crystal, symmetry, system, functional, remark, surface energy [J/m2]
tetragonal Ta2RuNiSn2 (110) surface, I-42d, 8.6 Å film, MACE-MPA-0 (machine-learned potential), -, 1.6
tetragonal Zr4N5 (100) surface, I4/m, 10.8 Å film, MACE-MPA-0 (machine-learned potential), -, 1.6
tetragonal CaRuP (100) surface, P4/nmm, 12.1 Å film, r2SCAN, -, 1.2
orthorhombic Cu5Sn (100) surface, Cmmm, 7.6 Å film, PET-OMat-S (machine-learned potential), -, 1.2
tetragonal In2PSb (110) surface, I-42d, 8.8 Å film, r²SCAN+D3(BJ), -, 0.7
9R Li (0001) surface, R-3m, 7.4 Å film, vdW-DF, -, 0.6
WPtCu, P4/nmm, "(100) surface, 5.5 Å film", r²SCAN+rVV10, -, 2.8
cubic ZrBi (001) surface, P2_13, 5.8 Å film, PET-OMAD-S (machine-learned potential), -, 0.5
tetragonal Rh3Pd (100) surface, I4/mmm, 7.6 Å film, LDA, doubtful: it includes the strain energy of another functional's geometry, 2.8
KNa2P, Pmmn, "(100) surface, 4.9 Å film", PBEsol+D3(BJ), doubtful: it includes the strain energy of another functional's geometry, 0.6
SrNi4Ga2, I4/mcm, "(101) surface, 5.2 Å film", HSE06, doubtful: it includes the strain energy of another functional's geometry, 1.2
monoclinic V2Au (001) surface, C2/m, 11.8 Å film, MACE-MPA-0 (machine-learned potential), -, 1.4
Pd2P, Fm-3m, "(111) surface, 13.0 Å film", PBEsol, -, 0.9
trigonal HfZrNb2N4 (11-20) surface, P3m1, 7.6 Å film, r2SCAN, -, 2.5
Ir2Co3, I4/mmm, "(110) surface, 3.7 Å film", HSE06, doubtful: it includes the strain energy of another functional's geometry, 2.4
orthorhombic RhPtPd2Ga2 (110) surface, Pmc2_1, 7.2 Å film, r²SCAN+SOC, doubtful: it includes the strain energy of another functional's geometry, 1.8
tetragonal Ta3WRu2 (101) surface, P4/mmm, 6.0 Å film, PET-MAD-S 1.6 (machine-learned potential), -, 3.3
tetragonal Co2AlSi (110) surface, P4/mmm, 3.8 Å film, HSE06, doubtful: it includes the strain energy of another functional's geometry, 1.4
tetragonal LaCoPdSb2 (110) surface, P4/nmm, 4.5 Å film, HSE06, doubtful: it includes the strain energy of another functional's geometry, 1.0
MoRh2, Pnma, "(100) surface, 9.4 Å film", r²SCAN+D3(BJ), -, 3.3
SrHN, Pnma, "(110) surface, 10.4 Å film", SG4, doubtful: it includes the strain energy of another functional's geometry, 0.5
V7Ge, I4/mmm, "(100) surface, 4.2 Å film", r2SCAN, -, 2.4
BaLaNi2As2, P-3m1, "(11-20) surface, 4.1 Å film", MACE-MPA-0 (machine-learned potential), -, 0.8
hexagonal YbZnPb (10-10) surface, P6_3mc, 4.1 Å film, GAM, doubtful: it includes the strain energy of another functional's geometry, 0.7
tetragonal FeCo2Pt5Ni2 (110) surface, P4/mmm, 5.7 Å film, SevenNet-l3i5 (machine-learned potential), -, 1.9
tetragonal Sc5RuAl4 (110) surface, P4/mmm, 4.7 Å film, optPBE-vdW, doubtful: it includes the strain energy of another functional's geometry, 1.5
tetragonal Ag4Zn5 (100) surface, I4/mmm, 8.2 Å film, LDA, doubtful: it includes the strain energy of another functional's geometry, 1.7
β-ZnMoO4 (110) surface, -, 10.8 Å film, PET-OMAD-S (machine-learned potential), -, 0.6
AuCoO2, R-3m, "(11-20) surface, 4.3 Å film", PET-OMat-S (machine-learned potential), -, 1.0
tetragonal ScAgTe2 (001) surface, P-42_1m, 13.7 Å film, HISS+SOC, doubtful: it includes the strain energy of another functional's geometry, 0.3
rhombohedral Lu2O3 (0001) surface, R-3c, 9.8 Å film, HSE06, -, 1.6
orthorhombic YRh2Bi2 (010) surface, Pmmn, 9.5 Å film, WC, doubtful: it includes the strain energy of another functional's geometry, 0.9